{"compound": "Si-alloyed polar Pca2₁ Hf0.5Zr0.5O2 with Si on 6.25% of cation sites", "system": "film constrained in plane to the (001) net of the polar phase, biaxially strained by +1%, own lowest-energy orientation, alloy modeled by one Hf15Zr15Si2O64 SQS", "method": "r²SCAN+rVV10", "mean Si charge state from Bader partitioning, positive for electron loss [e]": 3.31, "mean Hf charge state from Bader partitioning, positive for electron loss [e]": 2.73, "mean Zr charge state from Bader partitioning, positive for electron loss [e]": 2.69, "mean O charge state from Bader partitioning, positive for electron loss [e]": -1.37}
{"compound": "GaN", "system": "Ag_Ga defect, M_tot = 2 μ_B at q = 0, M_tot = 1 μ_B at q = -1", "method": "HISS", "remark": "such barriers missed their lab check, and real ones can be far lower", "activation barrier for capture of a hole at charge -1, Marcus model [eV]": 0.58}
{"compound": "the reaction CHCHCHCHCCHC* + O* → CCHCHCHCCHC* + OH* on Ni(111)", "method": "harmonic transition-state theory on r²SCAN+rVV10//rev-vdW-DF2", "remark": "the same calculation in rev-vdW-DF2 missed its lab check on barriers", "log10(kf/s⁻¹) at 200 °C, per site at unit coverages": 2.5, "log10(kf/s⁻¹) at 300 °C, per site at unit coverages": 4.4, "log10(kf/s⁻¹) at 400 °C, per site at unit coverages": 5.8, "log10 of the reverse rate constant in s⁻¹ at 300 °C, per site at unit coverages": 3.8}
{"compound": "clean Cu(111) vs. SiOCH modelled as methylated a-SiO2 with 2.8 Si-CH3/nm² and 1.4 OH/nm²", "system": "initial uptake of (2,4-dimethylpentadienyl)(ethylcyclopentadienyl)ruthenium after the inhibitor (dimethylamino)trimethylsilane (100 Pa; a full layer wherever it stays), 10 Pa precursor partial pressure", "method": "transition-state theory on rev-vdW-DF2//r²SCAN+rVV10 (no better than guessing on published processes)", "remark": "this method missed its lab check on sticking probabilities; first steps on ideal surfaces, not a film's selectivity; one patch of a glass that a learned potential made; the slab may have a lower form; this approach missed its lab check on selectivity; uptake on Cu(111) may be too high; uptake on SiOCH is rough", "base-10 logarithm of the uptake rate on Cu(111) relative to SiOCH at 150 °C": 13.6, "base-10 logarithm of the uptake rate on Cu(111) relative to SiOCH at 250 °C": 10.3, "base-10 logarithm of the uptake rate on Cu(111) relative to SiOCH at 350 °C": 8.6}
{"compound": "reaction H2* → 2 H* on Al-terminated RuAl(100) precovered with 7.4 Al per nm²", "system": "simulation cell of 1.07 nm² in the surface plane", "method": "harmonic transition-state theory on RPBE//rev-vdW-DF2", "log10 of the reverse rate constant in s⁻¹ at 300 °C, per site at unit coverages": 9.3, "log10 of the probability of reaction per surface impingement from the gas at 300 °C": -8.4}
{"compound": "a-InGaZnO4 at a low density of 5.53 g/cm³", "system": "O atom (bonded to 2 In and 2 Zn; 2.44 Å from the defect) at an O vacancy (charge +2; the missing O was bonded to 2 In, 1 Ga and 1 Zn; nearest metals Zn at 2.2 Å, In at 2.5 Å, In at 2.6 Å, Ga at 3.0 Å and Ga at 3.3 Å)", "method": "DFT (r2SCAN)", "remark": "not checked against measurements; a learned potential made the glass; includes a lasting rearrangement of the glass; without the cell's charged background, about 0.2 eV higher per unit of positive charge; with the core hole its sign may differ", "O 1s binding energy shift without final-state effects, relative to the O average in the defect-free film [eV]": 0.56, "initial-state O 1s core-level shift (CLS) from the same atom's binding energy in the pristine structure [eV]": 0.54}
{"compound": "Rh", "space_group": "Fm-3m", "system": "free-standing 0.76 nm thick (100) film, 4 atomic layers", "method": "DFT (r2SCAN)", "remark": "this method missed its lab check on elements' work functions; magnetic here, unlike the bulk, perhaps spuriously", "workfunction ϕ [eV]": 5.03}
{"compound": "rutile GeO2", "space_group": "P42/mnm", "system": "As_Ge–V_O center, lowest-energy configuration for each charge state", "method": "DD-r²SCAN", "remark": "the pair may not be bound; not checked against measurements", "V_rel (q = +3, EF = VBM) [Å3]": 4.4, "Ω_rel for q = +3 with EF at the conduction-band minimum [Å3]": 29.5, "rate of change of the formation energy with equibiaxial tensile strain in (001), charge +3, Fermi level at the top of the valence band [meV/%]": -112, "∂E_form/∂ε for [100] uniaxial loading with free lateral relaxation, tensile strain positive, charge +3, Fermi energy at the VBM [meV/%]": -29}